First-principles data

| compound | symmetry | case | theory | result | expt. |
|---|---|---|---|---|---|
| alpha-Nb2C | #62 | niobium-site tungsten (W_{Nb}) (site 2 of 2), 1 in 16 | r2SCAN | length of lattice vector a 10.94 angstrom; lattice constant b 3.084 angstrom; cell length c 4.957 angstrom; avg. dopant–NN distance (3 neighbors) 2.148 angstrom; lattice volume change on a per-atom basis -0.971 % | - |
| Li2CuO2 | C2/m | Se substituting for O, 1 in 12 | r2SCAN | length of lattice vector a 6.490 angstrom; lattice constant b 2.898 angstrom; cell length c 5.385 angstrom; avg. dopant–NN distance (6 neighbors) 2.295 angstrom; lattice volume change on a per-atom basis 8.106 % | - |
| TiMo7 | P4/mmm | - | r2SCAN | length of lattice vector a 4.451 angstrom; cell length c 6.296 angstrom | - |
| Ga2Al3BN6 | R3 | Hg substituting for Ga (site 2 of 2), 1 in 8 | r2SCAN | length of lattice vector a 5.303 angstrom; cell length c 14.82 angstrom; avg. dopant–NN distance (4 neighbors) 2.212 angstrom; lattice volume change on a per-atom basis 1.800 % | - |
| HfIrCoZn | #216 | - | PBEsol | length of lattice vector a 6.104 angstrom; volumetric mass density 14.46 g/cm³; ⟨dNN⟩ 2.643 angstrom; mean Zn–neighbor distance (8 nearest neighbors) 2.643 angstrom | - |
| scheelite-type BaWO4 | #88 | - | r2SCAN | length of lattice vector a 5.653 angstrom; cell length c 12.66 angstrom; volumetric mass density 6.323 g/cm³; ⟨dNN⟩ 1.952 angstrom; mean Ba–neighbor distance (8 nearest neighbors) 2.765 angstrom | a = 5.65, c = 12.725 Å (tetragonal), density 6.35 g/cm³ (tetragonal) |
| RhPd | - | (11-20) film, about 10 Å thick | PBEsol | length of lattice vector a 4.687 angstrom; lattice constant b 8.858 angstrom; ⟨dNN⟩ 2.615 angstrom; geometric thickness (center to center of the outermost atoms) 8.106 angstrom | - |
| BaYAgS2Se | #63 | selenium-site arsenic (As_{Se}), 1 in 6 | r2SCAN | length of lattice vector a 4.144 angstrom; lattice constant b 14.06 angstrom; cell length c 10.62 angstrom; avg. dopant–NN distance (6 neighbors) 2.877 angstrom; lattice volume change on a per-atom basis 0.105 % | - |
| SrLaAgS2Te | #63 | - | HSE06 | length of lattice vector a 4.209 angstrom; lattice constant b 14.45 angstrom; cell length c 11.62 angstrom | - |
| RbBeCl3 | #12 | K substituting for Rb, 1 out of 6 | HSE06 | length of lattice vector a 11.38 angstrom; lattice constant b 8.857 angstrom; cell length c 5.436 angstrom; avg. dopant–NN distance (14 neighbors) 3.678 angstrom; lattice volume change on a per-atom basis -1.012 % | - |
| Ga2AlSb3 | P63mc | - | HSE06 | length of lattice vector a 4.335 angstrom; cell length c 21.43 angstrom; volumetric mass density 5.063 g/cm³; ⟨dNN⟩ 2.660 angstrom; minimum interatomic distance 2.658 angstrom | - |
| SrAu2Al | #63 | - | r2SCAN | length of lattice vector a 4.477 angstrom; lattice constant b 7.780 angstrom; cell length c 10.86 angstrom; volumetric mass density 8.930 g/cm³; ⟨dNN⟩ 2.820 angstrom; mean Sr–neighbor distance (8 nearest neighbors) 3.336 angstrom | - |
| SrNi2In2 | - | (001) film, about 10 Å thick (on the ordered crystal's own axes) | PBEsol | length of lattice vector a 4.079 angstrom; lattice constant b 10.57 angstrom; ⟨dNN⟩ 2.577 angstrom; geometric thickness (center to center of the outermost atoms) 8.780 angstrom | - |
| Y5Rh2Au | Fmmm | Cd substituting for Au, 1 in 4 | r2SCAN | length of lattice vector a 10.76 angstrom; lattice constant b 10.77 angstrom; cell length c 13.59 angstrom; avg. dopant–NN distance (10 neighbors) 3.297 angstrom; lattice volume change on a per-atom basis 1.071 % | - |
| Ag3AsO4 | #218 | silver-site mercury (Hg_{Ag}), 8.33% Hg | r2SCAN | length of lattice vector a 6.162 angstrom; avg. dopant–NN distance (4 neighbors) 2.397 angstrom; lattice volume change on a per-atom basis 1.108 % | - |
| Cu2ZnSiSe2Te2 | #5 | tellurium-site antimony (Sb_{Te}), 1 in 12 | r2SCAN | length of lattice vector a 12.81 angstrom; lattice constant b 5.745 angstrom; cell length c 5.737 angstrom; avg. dopant–NN distance (4 neighbors) 2.538 angstrom; lattice volume change on a per-atom basis -0.031 % | - |